DFT results

HISS predicts that H interstitial near the amorphous Al2O3/amorphous Si3N4 interface (distance to interface 2 = 2.3 Å, in a-Si3N4, CN(N) = 1 at q = +1, CN(Al) = 1 and CN(Si) = 1 at q = -1) (remark: one site in one model; a metastable level in HSE06; the H stays a proton, with its electrons on the stack's own atoms; the same calculation in HSE06 missed its lab check) has a trap energy E_T − E_V for the +1/0 transition, with respect to the a-Si3N4 valence band of 4.33 eV.
DD-r2SCAN + one-dimensional multiphonon theory with HSE06 coupling gives Pd_Al in aluminum nitride (total magnetization (μB): 2 for q = +1, 3 for q = 0) (remark: such values missed their lab check badly, and real capture can be far faster) a direct multiphonon-emission cross section for valence-band hole capture at 300 K, q = 0 of 9.8e-17 cm².
RPBE//rev-vdW-DF2 gives adsorbed atomic O on Si-terminated tetragonal-phase WSi2(112) precovered with 14.5 × 10¹⁴ Si atoms/cm² (supercell area of 1.24 nm²) (remark: the same calculation in rev-vdW-DF2 missed its lab check on clean surfaces; the surface itself rearranges; the layer rearranges into a lower form than its reference; an adsorbed state may be short-lived; the search may have missed a lower arrangement of the layer) an E_form using H2O gas and H2 gas as references of -1.17 eV and a shift in adsorption energy vs. the clean surface (positive if weaker) of -0.62 eV.
r2SCAN+rVV10 gives polar orthorhombic (Pca21) ZrO2 with Sn on 6.25% of the cation sites (one Zr30Sn2O64 quasi-random supercell as a single-domain (111) film, equibiaxial strain of -2%, Voigt axes set with 1 on the long axis and 3 on the polarization vector counted from the fluorite structure) (remark: not checked against measurements) an effective thin-film piezoelectric coefficient d33,f (substrate-clamped, along the surface normal) of -3.55 pm/V.
PBEsol (partly with r2SCAN force constants) + T-matrix and Boltzmann transport predicts that Al_Zn in zinc(II) selenide (+1 charge state, 1 × 10²⁰ defects per cm³, excluding phonon scattering by free carriers) (remark: the same calculation in r2SCAN missed its lab check on dopants that give free carriers) has a κ_lat at 300 K with the defects modeled as pure mass disorder of 17.2 W/(m K).
r²SCAN predicts that Ar trapped at a vacancy of Si in titanium monosilicide [#62] (remark: not checked against measurements; the small cell strains the interstitial, raising its energy) has a log10 of the vacancy-to-host-atom ratio at which half of the argon is trapped at 100 °C of -80.9, a log10 of the vacancy-to-host-atom ratio at which half of the argon is trapped at 400 °C of -45.2 and a log10 of the vacancy-to-host-atom ratio at which half of the argon is trapped at 800 °C of -28.6.
DD-PBE0 on HSE06 geometries predicts that Sr on Ga's site in β-Ga2O3 [C2/m] (charge +2, spin 3/2, on the Ga site with 6 O at a mean 2.00 Å, about Cs symmetry, nucleus: O with 2 Ga at 1.87 Å and 1 Sr at 2.34 Å, 3.82 Å from the atom with the most spin) (remark: a lower, rearranged state exists; a state with opposed spins is lower; the ground state is unsure) has a ¹⁷O isotropic hyperfine coupling constant of -31.9 MHz, an electron–nuclear dipolar coupling constant T for ¹⁷O (A∥ = A_iso + 2T) of -28.5 MHz and a spin-up minus spin-down electron count in the atom's Voronoi cell of 0.533 electrons.
optB88-vdW//rev-vdW-DF2 predicts that the reaction Ru(dmbd)(CO)3* → Ru(CH3C(CH2)C(CH2)CH2)(CO)3* + H* on Al-terminated RuAl(100) precovered with 6.2 CH3 per nm² (1.61 nm² cell, dmbd: 2,3-dimethylbutadiene) (remark: the same calculation in rev-vdW-DF2 missed its lab check on clean surfaces' barriers; the barrier may be too high, as the path starts above the reactants' lowest state) has a reaction barrier measured from the adsorbed reactant of 2.13 eV and an apparent activation barrier, referenced to the gas-phase reactant of 1.26 eV.